MgPd6In (Fm-3m); r2SCAN; magnetic moment per atom: 0.00 μB per atom
MgV4O8 (P-1); r2SCAN+U (remark: the magnetic order is undecided); magnetic moment per atom: 0.00 μB per atom
L10 TiGa (P4/mmm); r2SCAN; magnetic moment per atom: 0.00 μB per atom
NH4(HF)3F (R3c); r2SCAN+rVV10; magnetic moment per atom: 0.00 μB per atom
Ba2PtCu (Amm2); r2SCAN; magnetic moment per atom: 0.00 μB per atom
Sr2CrZrO6 (I4/m); HSE06; magnetic moment per atom: 0.00 μB per atom
GeVO(PO4) (Pna21); HSE06; magnetic moment per atom: 0.00 μB per atom
Sr8HgBi5 (I-4); LDA; magnetic moment per atom: 0.00 μB per atom
Pr2Ni5B4 (C2/m); r2SCAN (remark: 4f moments left out); magnetic moment per atom: 0.00 μB per atom
BaScO3 (Pm-3m); r2SCAN; magnetic moment per atom: 0.20 μB per atom
GdCuZn2 (Cmcm); r2SCAN; magnetic moment per atom: 1.89 μB per atom
Ti3Ge (I-4); LDA; magnetic moment per atom: 0.00 μB per atom
Y2Ti2O5S2 (I4/mmm); HSE06; magnetic moment per atom: 0.00 μB per atom
Mg15ZnW8O40 (Cm); r2SCANh; magnetic moment per atom: 0.00 μB per atom
CaGa2P2 (P63/mmc); r2SCAN+rVV10; magnetic moment per atom: 0.00 μB per atom
Y4In2O (P21/m); r2SCAN+rVV10 (remark: the magnetic order is undecided); magnetic moment per atom: 0.04 μB per atom
Ag2HgSiTe3S (Cm); r2SCAN+rVV10; magnetic moment per atom: 0.00 μB per atom
ScPd5Sb (P4/mmm); r2SCAN; magnetic moment per atom: 0.00 μB per atom
Pd5BiSe2 (I4/mmm); r2SCAN; magnetic moment per atom: 0.00 μB per atom
Mg3Hg12NiSe16 (Fmm2); r2SCAN+rVV10; magnetic moment per atom: 0.00 μB per atom
Ge3Sb4O12 (I-43d); r2SCAN; magnetic moment per atom: 0.00 μB per atom
PdAu6Zn2 (P42/mnm); r2SCAN; magnetic moment per atom: 0.00 μB per atom
LuBi3Cu4W8O32 (P-1); HSE06; magnetic moment per atom: 0.00 μB per atom
CaPdZn (Pnma); r2SCAN; magnetic moment per atom: 0.00 μB per atom
CuCd2AlS4 (I-42m); HSE06; magnetic moment per atom: 0.00 μB per atom
Pd6AgHg5 (P2/m); r2SCAN+rVV10; magnetic moment per atom: 0.00 μB per atom
As5Se8 (F-43m); r2SCAN+rVV10; magnetic moment per atom: 0.00 μB per atom
La3HfSb5 (P63/mcm); r2SCAN+rVV10; magnetic moment per atom: 0.00 μB per atom
KCdZn2(BO3)2F (P-31c); r2SCAN; magnetic moment per atom: 0.00 μB per atom
In3GaBi4 (I-42m); r2SCAN+rVV10; magnetic moment per atom: 0.00 μB per atom
Zr6PtBi2 (P-62m); r2SCAN; magnetic moment per atom: 0.00 μB per atom
ScAsTe (Pnma); rev-vdW-DF2; magnetic moment per atom: 0.00 μB per atom